compound  space group  case  functional  result
CrSnO4  I-4m2  (100) surface, 3.8 Å film  HISS  net moment 0.33 μB/atom
NiAu5In4 (010) surface  C2/m, no. 12  8.0 Å film  r²SCAN  mean distance to the nearest neighbour 2.675 Å; distance between the film's outermost nuclei 6.432 Å; shortest distance between two atoms 2.559 Å